First-principles data

DFT (PBEsol) gives monoclinic Mg$_{2}$GeO$_{2}$S$_{2}$ in Cm a lattice constant a of 11.60 Å, a lattice constant b of 6.701 Å, a lattice constant c of 5.453 Å, a density of 3.409 g/cm³, a mean distance to the nearest neighbour of 2.011 Å and a β of the conventional cell of 91.65 °.

GW (G0W0 from LDA) gives cubic NaCaBr$_{3}$ in Pm$\bar{3}$m a calculated smallest direct gap of 5.510 eV.

DFT (PBEsol) gives tetragonal Fe$_{12}$Pt$_{3}$Pd in I4/mmm (+2% uniaxial strain along [001]) a mean transverse strain of -0.823 %.

rev-vdW-DF2 predicts that trigonal ordered TiS$_{1.5}$Se$_{0.5}$ in P3m1 (+1.5% biaxial strain in the (0001) plane, other dimensions held) (remark: doubtful) has a density of states within about 0.2 eV of the Fermi level of 0.185 states/eV per atom.

hybrid DFT (HSE06) gives rhombohedral MnSbS$_{3}$ in R$\bar{3}$ (-1.6% biaxial strain in the (0001) plane) a calculated band gap of 0.49 eV.

GW (G0W0 from PBE) gives trigonal Cd$_{2}$HgS$_{2}$Se in P3m1 a calculated band gap of 0.65 eV.

DFT (PBEsol) gives hexagonal ordered Sn$_{1.5}$Ge$_{1.5}$N$_{4}$ in P$\bar{6}$ (remark: doubtful: the differences between the cells may be largely numerical noise or rounding) an electron effective mass of 0.16 electron masses.

DFT (r2SCAN) gives CuBr in Fm-3m an electron effective mass of 0.33 electron masses. In experiments on CuBr (cubic (Td), F-43m), the electron mass is 0.25 m_e (single crystal).

DFT (PBEsol) predicts that double perovskite Cs$_{2}$AgInF$_{6}$ (remark: without LO-TO splitting) has a highest zone-center phonon of 472 cm⁻¹.

DFT (PBEsol) gives orthorhombic ordered Ga$_{0.5}$Al$_{0.5}$N in Pmn2$_{1}$ a calculated band gap of 2.79 eV.

DFT (PBE) gives HgZn3Se4 in P3m1 a lowest optical phonon at the zone centre (negative if imaginary) of 23.99 cm⁻¹.

DFT (PBEsol) predicts that tetragonal AuCu$_{2}$ in I4/mmm (-1% uniaxial strain along [110]) has a volume of 13.2 Å³ per atom.

DFT (LDA) gives tetradymite-type Sb$_{2}$SeTe$_{2}$ (+3% uniaxial strain along [11-20]) a lowest optical phonon at the zone centre (negative if imaginary) of 49.92 cm⁻¹.

PBE+U predicts that triclinic V$_{3}$As$_{2}$O$_{8}$ in P$\bar{1}$ has a formation energy of -1.93 eV per atom.

DFT (PBEsol) gives orthorhombic Sc$_{2}$ZrAs$_{2}$S$_{2}$ in Pmmm (+3% biaxial strain in the (010) plane) a longest distance from As to its first shell of neighbours of 2.730 Å and a strain normal to the (010) plane of -0.747 %.

DFT (PBE) gives WMo2 in Fmmm (+1.5% biaxial strain in the (001) plane, other dimensions held) (remark: without LO-TO splitting) a highest zone-center phonon of 221 cm⁻¹.